Computed values

Calculations on Ba3Ag2Al4 (space group C2/m) with r2SCAN yield a V$_{zz}$ at the Ag nucleus of 12.3 ×10²¹ V/m² and an Ag-site field-gradient asymmetry parameter of 0.85.
With r2SCAN+rVV10, we obtain for Cs$_{2}$GeCl$_{5}$F (space group I4mm, No. 107) a volume of 28.2 Å^3/atom.
Calculations on LaAl$_{3}$Br$_{12}$ (space group P3$_{1}$21, No. 152) with r2SCAN+SOC yield an energy separation of the spin-split valence bands of 11 meV, a valence-band spin-splitting constant of 0.10 eV Å and a conduction-band spin splitting of 0.00 meV.
Calculations on WFeCo$_{2}$ (space group Fm-3m, No. 225) with r2SCAN yield an unscreened plasma frequency of 4.34 eV, a square root of the mean-square Fermi velocity of 3.99 ×10⁵ m/s, a λ × ρ$_{0}$ of 10.7 ×10⁻¹⁶ Ω m² and a current spin polarisation P of -24 %.
With r2SCAN, we obtain for Ca$_{8}$IrPd$_{2}$ (space group C2/m, No. 12) an interband part of Im ε(ω) at a photon energy of 0.5 eV of 55, an interband part of Im ε(ω) at a photon energy of 0.75 eV of 39, an interband part of Im ε(ω) at a photon energy of 1 eV of 26, an interband part of Im ε(ω) at a photon energy of 1.25 eV of 22, an interband part of Im ε(ω) at a photon energy of 1.5 eV of 18 and an interband part of Im ε(ω) at a photon energy of 2 eV of 8.8.
With r2SCAN, we obtain for SrRh (space group Cmcm, No. 63) a mean Sr Bader volume of 21.8 Å3 and a mean Rh Bader volume of 33.4 Å3.
With r2SCAN, we obtain for CaLaPtAg (space group Amm2) a N(E$_{F}$) of 0.67 per eV per atom.
With r2SCAN, we obtain for UAl2Si (space group P4/mmm) an interband part of Im ε(ω) at a photon energy of 3 eV of 16 and an interband part of Im ε(ω) at a photon energy of 5 eV of 9.4.